First-principles data

Within hybrid DFT (HSE06), the (100) surface of YbFe₂Ge₂ (I4/mmm) (5.8 Å thick) (remark: doubtful: the result may owe much to the strain of another method's geometry) is found to have a largest local magnetic moment (spin contribution) of 2.727 μB.
Mg₃MnSn₂Br₁₈ (P1̄) was studied in hybrid DFT (HSE06), where its largest local magnetic moment (spin contribution) equals 3.694 μB.
Within r2SCAN+D3(BJ), CuSiO₃ (Pmma) (remark: not the ground state) is found to have a largest local magnetic moment (spin contribution) of 0.722 μB.
Neutral V_Cs in Cs₂UBr₆ (Fm3̄m) (36-site supercell) was studied in PBEsol+U (remark: doubtful: the cells may be in different spin or electronic states, so their differences needn't come from the stated change), where its largest local magnetic moment (spin contribution) equals 1.880 μB.
Within DFT-PBEsol, W_Si in Bi₂Si₃O₉ (P6₃/m) (1 of 6 replaced) (remark: doubtful: two programs disagree under PBEsol) is found to have a largest local magnetic moment (spin contribution) of 0.802 μB.
Rh₉Co₂Zn (P4/mmm) was studied in hybrid DFT (HSE06), where its largest local magnetic moment (spin contribution) equals 2.441 μB.
Within hybrid DFT (HSE06), the (100) surface of YFeF₆ (C2/m) (13.1 Å thick) is found to have a largest local magnetic moment (spin contribution) of 4.359 μB.
CoMnO3 (R-3) was studied in DFT (r2SCAN), where its largest local magnetic moment (spin contribution) equals 2.591 μB.
Within SCAN+rVV10, Gd₂Ge₂O₇ (C2/m) is found to have a largest local magnetic moment (spin contribution) of 6.833 μB.
The (001) surface of TiMnO₄ (P2/c) (7.3 Å thick) was studied in HISS (remark: not the ground state), where its largest local magnetic moment (spin contribution) equals 2.738 μB.
Within HISS, CrRh₂Se₄ (P1̄) is found to have a largest local magnetic moment (spin contribution) of 3.604 μB.
Rb₃IrO₄ (I4/mmm) was studied in r2SCAN+D3(BJ)-ATM, where its largest local magnetic moment (spin contribution) equals 0.783 μB.